{"compound": "am-Ga₂O₃", "system": "Ga atom (bonded to 5 O; to 6 O without the defect; 3.78 Å from the defect) at an O vacancy (charge 0; the missing O was bonded to 4 Ga; nearest metals Ga at 2.0 Å, Ga at 2.1 Å, Ga at 2.3 Å, Ga at 2.3 Å and Ga at 3.1 Å)", "method": "HSE06 on r²SCAN geometries", "remark": "such values missed their lab check; a learned potential made the glass", "quadrupole coupling C_Q of ⁷¹Ga [MHz]": -8.8}